When Zn3Hg3S2Te4 [P3m1] is calculated with HSE06, the formation energy is -0.41 eV/atom.

We ran rev-vdW-DF2 on Cd5MgS4Se2 [Pmm2] (remark: doubtful: it includes the strain energy of another functional's geometry) and found that its formation energy is -0.78 eV/atom.

We ran PBEsol on Sn2Ge7CSi2 [P1] (remark: doubtful: the cell and its end members may not have kept one structure) and found that its energy of mixing from SnGe4Si and SnC4Si in the Cm structure is 68.60 meV/atom.

When GaFe7 [I4/mmm] (+1.5% (110) biaxial strain) is calculated with MACE-MPA-0 (machine-learned potential), the lowest optical phonon at the zone centre (negative if imaginary) is 146.8 cm⁻¹.

We ran SevenNet-l3i5 (machine-learned potential) on Rb2BaSrSb2 [P-4m2] and found that its formation energy is -0.66 eV/atom.

We ran HSE12 on Au5Pt [C2/m] and found that its computed band gap is 0.00 eV.

We ran PBEsol+D3 on pyrite-type zinc peroxide (+1% equibiaxial strain in (110), other strain components zero) and found that its energy relative to the unstrained cell is 2.572 meV/atom and its mean in-plane stress, positive in tension is 4.207 GPa.

We ran r2SCAN on Mg2ScPd2 [C2/m] and found that its volume is 17.6 Å³/atom.

We ran r2SCAN on PtAl2BaSi [I4mm] (at the lattice parameters of BaMg2PtSi) and found that its resistivity at 300 K is 35.0 μΩ cm.

When CdZnLa [P63/mmc] is calculated with PET-OMat-S (machine-learned potential), the elastic Debye temperature is 188.0 K.

When CuTiGe [P4/nmm] (at the lattice parameters of ZrCuGe) is calculated with r2SCAN, the mean distance to the nearest neighbour is 2.597 Å and the mean distance from the Ti site to its 9 nearest neighbours is 2.868 Å.

We ran HSE12 on Sn2Al2Mg4CaSr [Amm2] and found that its computed band gap is 0.00 eV.

When Sn3P4 [P-43m] is calculated with LDA, the volume is 23.5 Å³/atom.

When GeAs2Te4 [R-3m] (+2.4% equibiaxial strain in (0001), other strain components zero) is calculated with rVV10, the lowest optical phonon at the zone centre (negative if imaginary) is -85.58 cm⁻¹.

We ran HSE06 on Ge2TiNbO6 [R3] (remark: doubtful: it includes the strain energy of another functional's geometry) and found that its formation energy is -2.11 eV/atom.

We ran LDA on CaSrSi [F-43m] and found that its lowest optical phonon at the zone centre (negative if imaginary) is 158.1 cm⁻¹.

When Ga2B2P3Sb [R3m] is calculated with vdW-DF2, the formation energy is -0.06 eV/atom.

When ZrSc2Ba3SO8 [C2/m] is calculated with PBEsol, the volume is 15.3 Å³/atom.

We ran PET-OMat-S (machine-learned potential) on MoNb2Ti [F-43m] and found that its lowest optical phonon at the zone centre (negative if imaginary) is 134.4 cm⁻¹.

We ran PET-MAD-S 1.6 (machine-learned potential) on Ga3AlPBi3 [Pmm2] and found that its elastic Debye temperature is 229.8 K.

We ran DD-r2SCANH on Ti2HfGeO8 [Imm2] and found that its computed band gap is 3.64 eV.

When Ba5SSe4 [Immm] is calculated with r2SCAN, the volume is 36.0 Å³/atom.

When K4FrBr5 [Immm] is calculated with PBEsol, the shear modulus (Hill average) is 7.09 GPa, the Young's modulus (Hill average) is 18.23 GPa, the Poisson's ratio (Hill average) is 0.286, the longitudinal speed of sound in a polycrystal is 2.646 km/s and the transverse speed of sound in a polycrystal is 1.449 km/s.

When AgIr2Sc3 [Cmmm] (at the lattice parameters of Sc3Ir2Cu) is calculated with r2SCAN, the mean distance to the nearest neighbour is 2.753 Å and the mean distance from the Ag site to its 8 nearest neighbours is 2.827 Å.

We ran r2SCAN+D3(BJ) on KTlInTaSe4 [I222] and found that its electron effective mass is 1.02 m_e.

When AlGeO3 [P-31m] is calculated with PBEsol, the long-wavelength refractive index (mean over directions) is 1.886 and the birefringence (extraordinary less ordinary index) is 0.101.

We ran HSE06 on K3Lu3SeS5 [P31m] and found that its density is 4.723 g/cm³, its mean distance to the nearest neighbour is 2.841 Å, its lattice constant a is 6.868 Å, its lattice constant c is 7.586 Å, its mean distance from Se to its 3 nearest neighbours is 2.831 Å and its mean distance from S to its 3 nearest neighbours is 2.717 Å.

When scandium vanadate (ScVO4) [Cmcm] is calculated with PBEsol, the electron effective mass is 1.06 m_e.

When osmium tetraphosphide (OsP4) [C2221] is calculated with OFR2, the volume is 15.6 Å³/atom.

When Cd3BeSeTe3 [Cm] is calculated with PET-OMAD-S (machine-learned potential), the volume is 29.3 Å³/atom.

When tungsten disulphide (WS2) [P63mc] (at the lattice parameters of SnS2) is calculated with optB86b-vdW, the density of states within about 0.2 eV of the Fermi level is 0.787 states/eV per atom.

When Mg3HgO4 [P4/nmm] is calculated with PBEsol, the volume is 11.1 Å³/atom.